First-principles data

| compound | space group | system | theory | remark | result |
|---|---|---|---|---|---|
| a free-standing (001) film of 6 cation layers cut from polar orthorhombic (Pca21) HfO2 | - | polar axis c, bare, faces named by its polarization as cut | HSE06 on r²SCAN+rVV10 geometries | not checked against measurements | energy of the crystal that it was cut from relative to the bulk monoclinic (P21/c) phase 72.4 meV per cation |
| InGaZnO₄ in the amorphous state | - | O atom (neighbours Zn at 1.98 Å (which has 4 O), In at 2.08 Å (5 O), In at 2.13 Å (4 O), Ga at 2.32 Å (4 O); 2.23 Å from the defect) at an O vacancy (charge 0; the missing O was bonded to 1 In, 2 Ga and 1 Zn; nearest metals Ga at 1.5 Å, Ga at 1.7 Å, Zn at 2.2 Å, In at 2.4 Å and Ga at 3.5 Å), convolved with a 1 eV broadening function, energies calibrated on the observed peak of ZnO | LAK with a full core hole on r²SCAN geometries | not checked against measurements; a learned potential made the glass | peak cross-section of the O K-edge absorption (1st of 5 peaks) 1.08 Mb; peak cross-section of the O K-edge absorption (2nd of 5 peaks) 0.69 Mb; peak cross-section of the O K-edge absorption (3rd of 5 peaks) 0.68 Mb; peak cross-section of the O K-edge absorption (4th of 5 peaks) 0.65 Mb; peak cross-section of the O K-edge absorption (5th of 5 peaks) 0.53 Mb |
| a single Cu adatom at a close-packed step, with Sn in every second site of its edge, of Cu(100) | - | - | RPBE | the adatom is metastable, as it's lower once it enters or rearranges the surface; the added element's arrangement is assumed | energy at the step's foot relative to the terrace -0.293 eV |
| self-trapped holes (a peroxide at charge +2) in amorphous In-Ga-Zn oxide (In:Ga:Zn = 2:1:3) | - | on atoms within a few Å of an O site at the top of the valence band, originally bonded to Zn at 1.89 Å, Zn at 1.92 Å, Zn at 1.96 Å, In at 2.11 Å | HISS | a learned potential made the glass; not checked against measurements, and a related check on crystals missed; a single hole may be bound too weakly; one site in one model | effective correlation energy U -1.79 eV |
| initially clean Si(100)-p(2×2) with buckled dimers after adsorption of 0.8 HBr molecules per nm² | - | removal of one surface atom as SiBr(g), simulation cell with a 1.18 nm² cross-section parallel to the surface | HSE06//r²SCAN+rVV10 | not checked against measurements; an upper bound | removal energy (at the easiest site found, with any ligands taken from the surface) 6.03 eV |
| gallium mononitride (GaN) | - | P-P pair (P_N–P_N), charge +2, atom: P with 4 Ga at 2.26 to 2.53 Å and 1 P at 2.33 Å, part of the defect | PBEsol ΔSCF on r²SCAN geometries | such values missed their lab check, which had only other elements | core-level P 2p binding-energy shift (relative to P on Ga's site at charge +2) -3.74 eV |
| thin melt-quenched SiO₂ film on fcc Al(111) | - | 38 atoms/nm² layer, averaged over 2 samples, 111 Å² surface cell | PBEsol + Boltzmann transport | the same calculation in r2SCAN missed its lab check; a learned potential made the layer | diffuseness 1 - p of electron scattering (share of drift momentum lost, 0 if specular) 0.896; added resistivity times thickness per surface of a thick film 8.00 μΩ cm nm |
| hydroxylated α-cristobalite SiO₂(101) (single silanols, 4.9 OH/nm²) | - | Mo atom (in Cl3HMoO; bonded to O and 3 Cl, and to O of the surface) of the adsorbed product of the step O-MoCl4* + H2O → O-MoCl3(OH)* + HCl (earlier: MoCl5 binds at O-H and loses Cl as HCl), coverage = 0.61/nm2 | PBEsol ΔSCF on r²SCAN+rVV10 geometries | its lab check passed, but had no case like this; its calibration, in a metal, may not carry over; the product may have lower forms; about the mean of a spin-split line; functionals disagree widely; less sure for a transition metal in a compound | core-level Mo 3d5/2 binding energy (from the vacuum level of the adsorbate-free surface, calibrated to one measured line) 237.80 eV |
| carbon-depositing step CCHCHC(C)C* → CCHCHCC* + C* on the (10-15) face of ruthenium | - | - | rev-vdW-DF2 | this method missed its lab check | activation barrier from the adsorbed reactant 1.12 eV |
| pristine Mo(110) | - | reaction [C4H9O3P]H* + MoCl5 → [C4H9O3P]MoCl4* + HCl at a full inhibitor layer of butylphosphonic acid (bound by BuPO3H2 → PC4H10O3* + ½ H2; 5.9 per nm²), 1.54 nm² slab cell, gas phase at 10 Pa | transition-state theory on r²SCAN+rVV10 | not checked against measurements; each molecule is taken to wait as the bound ion; from a constrained structure, not a true saddle; the adsorbed precursor is ionized, so this holds only at about one per cell; the final products' energy is unknown; with estimated vibrations | log10 of the net rate per site in s⁻¹, ignoring competing reactions (250 °C) -35.3; log10 of the net rate per site in s⁻¹, ignoring competing reactions (400 °C) -26.3; log10 of the net rate per site in s⁻¹, ignoring competing reactions (550 °C) -21.6 |
| antipolar o-ZrO₂ (Pbca) with 12.5% of cation sites occupied by Gd and 12.5% by Ta | - | unstressed, disorder represented by a single Zr₂₄Gd₄Ta₄O₆₄ quasirandom cell | DFT (PBEsol) | not checked against measurements | energy relative to the polar Pca21 phase -8.5 meV per formula unit |
| m-zirconium(IV) oxide | - | C interstitial, charge +3, spin 1/2, about C1 symmetry, nucleus: O with 4 Zr at 2.10 to 2.32 Å, 2.48 Å from the atom with the most spin | HSE06 hybrid DFT | this charge is never the stable one | net p spin on the atom (in its PAW sphere) 0.026 electrons |
| aqueous equilibrium [Cu(C3H2O4)(H2O)2]⁻ + C3H2O4²⁻ ⇌ [Cu(C3H2O4)2(H2O)]³⁻ + H2O | - | ligand, in any protonation state: malonate | PBE0-D3(BJ)/SMD//B3LYP-D4 with 12 explicit outer waters | the same calculation in ωB97M-V/SMD missed its lab check; the method's mean absolute error on like measurements is 2.2 log units | log10 of the binding constant at 25 °C -2.8 |
| nitrogen incorporated in place of oxygen in an amorphous In-Ga-O network (In-to-Ga ratio of 3 to 1) | - | in place of an O atom that was bonded to four In atoms at 2.15, 2.16, 2.17 and 2.21 Å | HSE06 (relaxed in HSE06) | a learned potential made the glass; not checked against measurements, and a related check on crystals missed; one site in one model; includes a lasting rearrangement of the glass | effective correlation energy U -0.31 eV |
| bare TiN(100) | - | O atom (bonded to C, and to Ti of the surface) of intact adsorbed CF3COOH, coverage 0.86 per nm² | PBEsol ΔSCF on r²SCAN+rVV10 geometries | not checked against measurements; at best metastable, as a reacted form is lower | core-level O 1s binding-energy shift (relative to O bonded to C in gaseous CF3COOH, after adding the adsorbate-free surface's work function) -4.91 eV |
| gallium monoarsenide (GaAs) | F-43m | ordered alloy formed by replacing 1 out of every 8 Ga atoms with Si, neutral Ga₇SiAs₈ supercell, space group F-43m | RPBE | - | mean lattice constant a (of the host's cell) 5.821 Å |
| clean tungsten (110) surface | - | ordered monolayer of the thiol C6H6S (R-SH → RS* + ½ H2, R = phenyl), surface density 4.04 molecules per nm², 2 in each cell | optB88-vdW on rev-vdW-DF2 geometries | not checked against measurements; noisy by about 0.05 eV | work function of the uncoated surface 5.07 eV |
| transition state of the gas-phase reaction RuCp2 + Si(NH2)4 → Ru(NH2)Cp + Si(NH2)3(cyclo[CHCHCHCHCH]) | - | singlet path, step 2 of 2; second reactant: a molecular model of an amino group; surface modeled: silicon nitride | ωB97X-D3(BJ) | another of the model's groups binds in the highest saddle, which may lie too low | magnitude of the imaginary frequency 45 cm-1; Ru-N distance (additional bond between the two reactants) 2.17 Å; Ru-N Mayer bond order (additional bond between the two reactants) 0.40; total Hirshfeld charge on the first reactant's atoms 0.07 e |
| reaction GeFI₂(g) + e⁻ → GeI₂(g) + F⁻(g) | - | - | CCSD(T)//ωB97X-D3(BJ) | not checked against measurements | thermochemical threshold energy at 0 K 0.10 eV |
| electron-impact ion-pair formation from gas-phase VO(NH₂) yielding VO⁺ and NH₂⁻ | - | - | ωB97M-V//ωB97X-D3(BJ) | not checked against measurements | thermochemical threshold energy at 0 K 9.96 eV |
| amorphous In-Ga-Zn oxide (In:Ga:Zn = 2:1:1) | - | Zn atom (bonded to 4 O; 2.37 Å from the defect) at an O vacancy holding two H (charge +2; as one H on metal and a hydroxyl; the missing O was bonded to 3 In and 1 Zn; nearest metals Zn at 1.8 Å, In at 2.1 Å, In at 2.4 Å, In at 2.4 Å and Ga at 3.8 Å) | LAK on r²SCAN geometries | such values missed their lab check; a learned potential made the glass | quadrupole coupling C_Q of ⁶⁷Zn -18.8 MHz |
| clean (110) surface of RuAl | - | C atom (bonded to H and 2 C, and to 2 Ru and Al of the surface; one of 3 alike) of intact adsorbed NiCp2, coverage = 1.00/nm2 | PBEsol ΔSCF on r²SCAN+rVV10 geometries | its lab check passed, but had no case like this; partly dissociated, with a bond stretched by over 18% | core-level C 1s binding energy (from the Fermi level, calibrated to one measured line) 284.89 eV |
| rock-salt phase of MgO | - | film orientation: (001), biaxial strain: -2%, SG: I4/mmm | G0W0@PBEsol on r²SCAN+rVV10 geometries | not checked against measurements | computed band gap 8.1 eV |
| B + Os system (two neutral atoms in free space) | - | lowest electronic state found, relative to the separated-atom limit | scalar-relativistic ωB97M-V | not checked against measurements | interaction energy (0.2 Å apart) 6055.1 eV; interaction energy (0.25 Å apart) 3695.2 eV; interaction energy (0.3 Å apart) 2416.4 eV; interaction energy (0.35 Å apart) 1638.7 eV; interaction energy (0.4 Å apart) 1138.2 eV; interaction energy (0.45 Å apart) 809.6 eV |
| gaseous MoO2(acac)⁻ | - | triplet, anion of: (acetylacetonato)dioxomolybdenum | ωB97X-D3(BJ) | a ground state's spin is unsure | shortest Mo-O distance (center to ligand) 1.715 Å; longest Mo-O distance (center to ligand) 1.978 Å; smallest O-Mo-O angle 90 degrees; largest O-Mo-O angle 117 degrees |
| clean CoSi₂(111) surface with Si–Co–Si trilayer termination | - | surface Co atom (bonded to 5 Si, and to O of the adsorbate; 0.5 Å below the adsorbate-free surface's top heavy atom) beside reacted O3 (split into 2 × O (on Si) and O (on Co and Si)), coverage = 0.91/nm2 | RPBE ΔSCF on r²SCAN+rVV10 geometries | its lab check passed, but had no case like this; its calibration, in a metal, may not carry over; other products may be lower | core-level Co 2p3/2 binding energy (from the Fermi level, calibrated to one measured line) 778.15 eV |
| gas-phase dissociative ionization e⁻ + Zr(NCO)(OMe)3 → Zr(OMe)3 + NCO⁺ + 2 e⁻ | - | - | B2GP-PLYP-D3(BJ)//ωB97X-D3(BJ) | not checked against measurements | thermochemical threshold energy at 0 K 17.12 eV |
| a free-standing (001) film of 2 cation layers cut from tetragonal (P42/nmc) Hf0.5Zr0.5O2 | - | indexed on a 3.6 × 3.6 × 5.2 Å cell, Hf and Zr in alternate planes, in-plane lattice relaxed, with areas as cut, bare, held to its symmetry | one-shot HSE06 on r²SCAN+rVV10 orbitals and geometries | not checked against measurements; keeps its phase only while its symmetry is held; the k-mesh can miss a band edge | electron affinity (from the bulk band edge, mean of both faces) 2.68 eV |
| amorphous multicomponent oxide with In, Ga and Zn cations in a mole ratio of 3:1:2 | - | In atom (with a share of the trapped electrons; neighbours O at 2.18, 2.21, 2.27, 2.29 and 2.33 Å; nearest metal In at 2.88 Å; 3.69 Å from the defect) at interstitial H (charge -1; as a hydroxyl; nearest metals Zn at 2.3 Å, Zn at 2.5 Å, In at 2.8 Å, In at 2.8 Å and Zn at 2.9 Å) | LAK ΔSCF on r²SCAN geometries | not checked against measurements; a learned potential made the glass; it may ionize in a larger cell; metals trap two of the electrons, and in HSE06 such forms are almost never as stable as charge +1; without the cell's charged background, about 0.2 eV higher per unit of positive charge | core-level In 3d binding-energy shift (relative to its element's mean in the defect-free film) -0.77 eV |
| H2 adsorbed on Rh(111) precovered with 7.0 Cl per nm² | - | 1.01 nm² cell | rev-vdW-DF2 | this method missed its lab check on clean surfaces | adsorption energy (negative if bound) -0.02 eV |
| the gas-phase dissociation BF(OH2) → BF + H2O | - | - | CCSD(T)//ωB97X-D3(BJ) | not checked against measurements; the neutral has a lower form | bond dissociation energy at 0 K 0.03 eV |
| Os3Sn7 | Im-3m | r2SCAN structure | LAK + Boltzmann transport with a constant mean free path | the same calculation in r2SCAN missed its lab check | ordinary weak-field Hall coefficient at 295 K (negative if electron-like) 10.4 ×10⁻¹⁰ m³/C |